crystal & space group & system & method & result \\
\hline
orthorhombic Fe$_{2}$Co$_{2}$PtNi$_{3}$ & Pmm2 & neutral Ni$_{\mathrm{Co}}$ (next to 2 Co, 4 Fe, 4 Ni and 2 Pt), 32-atom host supercell & optPBE-vdW & D(E) averaged from about 0.4 eV below to about 0.4 eV above E$_{F}$ 0.904 states/eV per atom; spin polarization around the Fermi energy -50.72 %; total magnetization of the cell 43.57 μ_B; max. atomic spin moment m$_{s}$ 2.890 μ_B \\
hexagonal NbAu$_{2}$ & P6/mmm & Re$_{\mathrm{Au}}$, Re doping level: 16.7% & WC & D(E) averaged from about 0.4 eV below to about 0.4 eV above E$_{F}$ 0.821 states/eV per atom \\